Ba3Cu2RuO9 in C2/m, No. 12 | r2SCAN+U | electrons per atom (filled shells, O 2p): 5.0 | band centre from the Fermi level (filled shells, O 2p): -2.50 eV
Pd3PtAl3Si in R3, No. 146 | DFT (r2SCAN) | electrons per atom (filled shells, Pd 4d): 9.3 | band centre from the Fermi level (filled shells, Pd 4d): -4.52 eV | electrons per atom (filled shells, Pt 5d): 9.0 | band centre from the Fermi level (filled shells, Pt 5d): -4.79 eV | electrons per atom (filled shells, Al 3p): 2.2 | band centre from the Fermi level (filled shells, Al 3p): -4.90 eV
Ba3(UO2)2(As2O7)(AsO4)2 in C2/c | DFT (r2SCAN) | electrons per atom (filled shells, As 4s): 0.5 | band centre from the valence band top (filled shells, As 4s): -7.82 eV | electrons per atom (filled shells, As 4p): 1.2 | band centre from the valence band top (filled shells, As 4p): -4.24 eV | electrons per atom (filled shells, O 2p): 4.8 | band centre from the valence band top (filled shells, O 2p): -2.00 eV
Sc5Si2Te2 in Cmce, No. 64 | DFT (r2SCAN) | electrons per atom (filled shells, Sc 3d): 2.0 | band centre from the Fermi level (filled shells, Sc 3d): -2.10 eV | electrons per atom (filled shells, Si 3p): 3.3 | band centre from the Fermi level (filled shells, Si 3p): -2.83 eV | electrons per atom (filled shells, Te 5s): 1.7 | band centre from the Fermi level (filled shells, Te 5s): -12.72 eV
Ag6SiO4(SO4) in I41/amd | DFT (r2SCAN) | electrons per atom (filled shells, Ag 4d): 9.8 | band centre from the valence band top (filled shells, Ag 4d): -3.00 eV | electrons per atom (filled shells, Si 3p): 0.9 | band centre from the valence band top (filled shells, Si 3p): -5.81 eV | electrons per atom (filled shells, S 3p): 1.2 | band centre from the valence band top (filled shells, S 3p): -7.99 eV
Mg2Pt8Sb in P4/mmm | DFT (r2SCAN) | electrons per atom (filled shells, Pt 5d): 9.1 | band centre from the Fermi level (filled shells, Pt 5d): -3.23 eV | electrons per atom (filled shells, Sb 5s): 1.6 | band centre from the Fermi level (filled shells, Sb 5s): -10.32 eV | electrons per atom (filled shells, Sb 5p): 3.3 | band centre from the Fermi level (filled shells, Sb 5p): -4.52 eV
TaCo9Al2 in P4/mmm, No. 123 | DFT (r2SCAN) | electrons per atom (filled shells, Ta 5d): 4.1 | band centre from the Fermi level (filled shells, Ta 5d): -3.48 eV | electrons per atom (filled shells, Co 3d): 7.8 | band centre from the Fermi level (filled shells, Co 3d): -2.89 eV | electrons per atom (filled shells, Al 3p): 2.7 | band centre from the Fermi level (filled shells, Al 3p): -4.31 eV
CoAu5Zn6 in C2/m, No. 12 | DFT (r2SCAN) | electrons per atom (filled shells, Co 3d): 7.9 | band centre from the Fermi level (filled shells, Co 3d): -2.41 eV | electrons per atom (filled shells, Au 5d): 9.8 | band centre from the Fermi level (filled shells, Au 5d): -5.25 eV | electrons per atom (filled shells, Zn 3d): 10 | band centre from the Fermi level (filled shells, Zn 3d): -7.87 eV
Zr2IrAs in P2_1/m, No. 11 | DFT (r2SCAN) | electrons per atom (filled shells, Zr 4d): 3.0 | band centre from the Fermi level (filled shells, Zr 4d): -2.52 eV | electrons per atom (filled shells, Ir 5d): 7.9 | band centre from the Fermi level (filled shells, Ir 5d): -3.23 eV | electrons per atom (filled shells, As 4s): 1.6 | band centre from the Fermi level (filled shells, As 4s): -12.04 eV
Ni7AlGe2 in I4/mmm, No. 139 | DFT (r2SCAN) | electrons per atom (filled shells, Ni 3d): 8.9 | band centre from the Fermi level (filled shells, Ni 3d): -1.97 eV | electrons per atom (filled shells, Al 3p): 2.5 | band centre from the Fermi level (filled shells, Al 3p): -3.96 eV | electrons per atom (filled shells, Ge 4s): 1.5 | band centre from the Fermi level (filled shells, Ge 4s): -9.85 eV
Rb2PbMgCl6 in Fm-3m, No. 225 | r2SCAN+rVV10 | electrons per atom (filled shells, Rb 4p): 6.0 | band centre from the valence band top (filled shells, Rb 4p): -9.44 eV | electrons per atom (filled shells, Pb 6s): 2.0 | band centre from the valence band top (filled shells, Pb 6s): -5.54 eV | electrons per atom (filled shells, Pb 6p): 1.3 | electrons per atom (filled shells, Cl 3p): 5.7
Cd3TeS2 in Fdd2, No. 43 | r2SCAN+rVV10 | electrons per atom (filled shells, S 3p): 5.2 | band centre from the valence band top (filled shells, S 3p): -2.46 eV
La2ScAgO in P4/mmm | DFT (r2SCAN) | electrons per atom (filled shells, Ag 4d): 9.7 | band centre from the Fermi level (filled shells, Ag 4d): -4.74 eV | electrons per atom (filled shells, O 2p): 4.8 | band centre from the Fermi level (filled shells, O 2p): -5.92 eV
SrMg11Ag in C2/m, No. 12 | DFT (r2SCAN) | electrons per atom (filled shells, Ag 4d): 9.9 | band centre from the Fermi level (filled shells, Ag 4d): -5.22 eV
CrTeI in Pmmn, No. 59 | r2SCAN+rVV10 | electrons per atom (filled shells, I 5p): 5.3 | band centre from the Fermi level (filled shells, I 5p): -2.64 eV
BaSm2NiO5 in Immm, No. 71 | r2SCAN+U | electrons per atom (filled shells, Ba 5p): 5.9 | band centre from the valence band top (filled shells, Ba 5p): -11.85 eV | electrons per atom (filled shells, Sm 5d): 1.3 | band centre from the valence band top (filled shells, Sm 5d): -2.89 eV | electrons per atom (filled shells, Ni 3d): 8.2 | band centre from the valence band top (filled shells, Ni 3d): -2.86 eV
CoFe2Br8 in C2/m, No. 12 | r2SCAN+U+rVV10 | electrons per atom (filled shells, Co 3d): 7.3 | band centre from the valence band top (filled shells, Co 3d): -3.47 eV | electrons per atom (filled shells, Fe 3d): 5.9 | band centre from the valence band top (filled shells, Fe 3d): -5.47 eV | electrons per atom (filled shells, Br 4p): 5.5 | band centre from the valence band top (filled shells, Br 4p): -1.64 eV
Ca2AlF8 in C2/m | DFT (r2SCAN) | electrons per atom (filled shells, Al 3p): 0.4 | band centre from the valence band top (filled shells, Al 3p): -3.42 eV | electrons per atom (filled shells, F 2p): 5.7 | band centre from the valence band top (filled shells, F 2p): -1.79 eV
Ra2MnZn2As2O2 in I4/mmm, No. 139 | DFT (r2SCAN) | electrons per atom (filled shells, As 4p): 4.7 | band centre from the Fermi level (filled shells, As 4p): -3.38 eV | electrons per atom (filled shells, O 2p): 5.2 | band centre from the Fermi level (filled shells, O 2p): -4.26 eV
TiNb2S6 in C2/m, No. 12 | r2SCAN+rVV10 | electrons per atom (filled shells, Ti 3d): 2.7 | band centre from the Fermi level (filled shells, Ti 3d): -3.48 eV | electrons per atom (filled shells, Nb 4d): 3.9 | electrons per atom (filled shells, S 3p): 4.4 | band centre from the Fermi level (filled shells, S 3p): -3.60 eV
BaPd2Al in Pmmn, No. 59 | DFT (r2SCAN) | electrons per atom (filled shells, Ba 5p): 6.0 | band centre from the Fermi level (filled shells, Ba 5p): -13.88 eV | electrons per atom (filled shells, Pd 4d): 9.5 | band centre from the Fermi level (filled shells, Pd 4d): -3.17 eV | electrons per atom (filled shells, Al 3p): 2.3 | band centre from the Fermi level (filled shells, Al 3p): -2.69 eV
CaMg3Si3O10 in P-1, No. 2 | DFT (r2SCAN) | electrons per atom (filled shells, Si 3p): 0.9 | band centre from the valence band top (filled shells, Si 3p): -5.89 eV | electrons per atom (filled shells, O 2p): 5.3 | band centre from the valence band top (filled shells, O 2p): -3.80 eV
CaNi4GeP2 in P4/mmm, No. 123 | DFT (r2SCAN) | electrons per atom (filled shells, P 3p): 4.0 | band centre from the Fermi level (filled shells, P 3p): -4.82 eV
YRh4B4 in P4_2/n, No. 86 | DFT (r2SCAN) | electrons per atom (filled shells, Y 4d): 1.8 | band centre from the Fermi level (filled shells, Y 4d): -3.18 eV | electrons per atom (filled shells, Rh 4d): 8.1 | band centre from the Fermi level (filled shells, Rh 4d): -3.65 eV | electrons per atom (filled shells, B 2p): 2.4 | band centre from the Fermi level (filled shells, B 2p): -4.73 eV
PrIn2Cl5 in Pnma, No. 62 | r2SCAN+rVV10 | electrons per atom (filled shells, Pr 5d): 1.6 | electrons per atom (filled shells, In 5s): 1.9 | band centre from the valence band top (filled shells, In 5s): -2.35 eV | electrons per atom (filled shells, In 5p): 0.8 | electrons per atom (filled shells, Cl 3p): 5.4 | band centre from the valence band top (filled shells, Cl 3p): -3.37 eV
Fe2F5·2H2O in C2/c, No. 15 | r2SCAN+U | electrons per atom (filled shells, Fe 3d): 5.8 | band centre from the valence band top (filled shells, Fe 3d): -5.51 eV | electrons per atom (filled shells, O 2p): 5.1 | band centre from the valence band top (filled shells, O 2p): -5.70 eV | electrons per atom (filled shells, H 1s): 0.3 | band centre from the valence band top (filled shells, H 1s): -8.74 eV
MgMn4Si8O22 in P1, No. 1 | r2SCAN+U | electrons per atom (filled shells, Mn 3d): 5.0 | band centre from the valence band top (filled shells, Mn 3d): -3.52 eV | electrons per atom (filled shells, Si 3p): 0.9 | band centre from the valence band top (filled shells, Si 3p): -6.31 eV | electrons per atom (filled shells, O 2p): 5.2 | band centre from the valence band top (filled shells, O 2p): -4.54 eV
Rb4NaCu3F12 in I4/mmm | DFT (r2SCAN) | electrons per atom (filled shells, Rb 4p): 6.0 | band centre from the valence band top (filled shells, Rb 4p): -8.43 eV | electrons per atom (filled shells, Cu 3d): 9.0 | band centre from the valence band top (filled shells, Cu 3d): -2.79 eV | electrons per atom (filled shells, F 2p): 5.7 | band centre from the valence band top (filled shells, F 2p): -3.29 eV
LaAg8Sn3 in P3m1, No. 156 | DFT (r2SCAN) | electrons per atom (filled shells, La 5d): 2.3 | band centre from the Fermi level (filled shells, La 5d): -2.82 eV | electrons per atom (filled shells, La 4f): 0.2 | band centre from the Fermi level (filled shells, La 4f): -2.15 eV | electrons per atom (filled shells, Ag 4d): 9.8 | band centre from the Fermi level (filled shells, Ag 4d): -5.06 eV
Y2Ge2Bi in P4/mbm, No. 127 | DFT (r2SCAN) | electrons per atom (filled shells, Bi 6s): 1.8 | band centre from the Fermi level (filled shells, Bi 6s): -11.19 eV | electrons per atom (filled shells, Bi 6p): 3.2 | band centre from the Fermi level (filled shells, Bi 6p): -3.35 eV
ScPaS3 in Cmcm, No. 63 | DFT (r2SCAN) | electrons per atom (filled shells, Sc 3d): 1.7 | electrons per atom (filled shells, Pa 6d): 2.3 | electrons per atom (filled shells, Pa 5f): 1.9 | band centre from the valence band top (filled shells, Pa 5f): -1.08 eV | electrons per atom (filled shells, S 3p): 4.6 | band centre from the valence band top (filled shells, S 3p): -4.40 eV
ScZrRuRh in F-43m | DFT (r2SCAN) | electrons per atom (filled shells, Rh 4d): 8.3 | band centre from the Fermi level (filled shells, Rh 4d): -3.25 eV